Simulation summary

According to a fit to the RPA's screening (on r²SCAN's bands), AgTe2Y (P-42_1m, tetragonal) has an inverse range of the screening of 1.23 Å⁻¹. At the a fit to the RPA's screening (on r²SCAN's bands) level, Sr3Sc(BO3)3 (R-3) shows an inverse range of the screening of 1.44 Å⁻¹. According to a fit to the RPA's screening (on r²SCAN's bands), CsRbSe5 (P2_12_12_1, orthorhombic) has an inverse range of the screening of 1.15 Å⁻¹. According to a fit to the RPA's screening (on r²SCAN's bands), Cu3S2Se2Ta (Cmm2, orthorhombic) has an inverse range of the screening of 1.26 Å⁻¹. At the a fit to the RPA's screening (on r²SCAN's bands) level, rock-salt OSr shows an inverse range of the screening of 1.39 Å⁻¹. According to a fit to the RPA's screening (on r²SCAN's bands), Al2Ca4O11Si2 (R-3c, rhombohedral) has an inverse range of the screening of 1.47 Å⁻¹. At the a fit to the RPA's screening (on r²SCAN's bands) level, In2MoO6 (P4_2/mnm, tetragonal) shows an inverse range of the screening of 1.37 Å⁻¹. At the a fit to the RPA's screening (on r²SCAN's bands) level, Al8As7Bi (F-43m, cubic) shows an inverse range of the screening of 1.17 Å⁻¹. According to a fit to the RPA's screening (on r²SCAN's bands), zircon-type AsO4Sc (I4_1/amd, tetragonal) has an inverse range of the screening of 1.44 Å⁻¹. At the a fit to the RPA's screening (on r²SCAN's bands) level, AlF5K2 (P4/mmm, tetragonal) shows an inverse range of the screening of 1.48 Å⁻¹. According to a fit to the RPA's screening (on r²SCAN's bands), MoO6Pb3 (C2/c, monoclinic) has an inverse range of the screening of 1.26 Å⁻¹. According to a fit to the RPA's screening (on r²SCAN's bands), tetragonal SiS2 (I-42d) has an inverse range of the screening of 1.25 Å⁻¹. At the a fit to the RPA's screening (on r²SCAN's bands) level, BBiO3 (P2_1/c, monoclinic) shows an inverse range of the screening of 1.33 Å⁻¹. At the a fit to the RPA's screening (on r²SCAN's bands) level, perovskite LaO3Y shows an inverse range of the screening of 1.41 Å⁻¹. At the a fit to the RPA's screening (on r²SCAN's bands) level, Cu2Al2Se3S (C2) shows an inverse range of the screening of 1.24 Å⁻¹. At the a fit to the RPA's screening (on r²SCAN's bands) level, N3TaZn2 (Cmc2_1, orthorhombic) shows an inverse range of the screening of 1.39 Å⁻¹. According to a fit to the RPA's screening (on r²SCAN's bands), AlIn3N4 (Pmn2_1, orthorhombic) has an inverse range of the screening of 1.33 Å⁻¹. At the a fit to the RPA's screening (on r²SCAN's bands) level, BaO7Te3 (P2_1/c, monoclinic) shows an inverse range of the screening of 1.31 Å⁻¹. According to a fit to the RPA's screening (on r²SCAN's bands), AgLiO (I4/mmm, tetragonal) has an inverse range of the screening of 1.29 Å⁻¹. According to a fit to the RPA's screening (on r²SCAN's bands), ThGeO4 (I41/a) has an inverse range of the screening of 1.44 Å⁻¹. At the a fit to the RPA's screening (on r²SCAN's bands) level, LaRbSe4 (P4/nbm, tetragonal) shows an inverse range of the screening of 1.20 Å⁻¹. At the a fit to the RPA's screening (on r²SCAN's bands) level, F6OSr4 (P4_2/nmc, tetragonal) shows an inverse range of the screening of 1.39 Å⁻¹. At the a fit to the RPA's screening (on r²SCAN's bands) level, Bi4GeTe7 (P-3m1, trigonal) shows an inverse range of the screening of 1.16 Å⁻¹. According to a fit to the RPA's screening (on r²SCAN's bands), gugiaite (BeCa2O7Si2) has an inverse range of the screening of 1.45 Å⁻¹.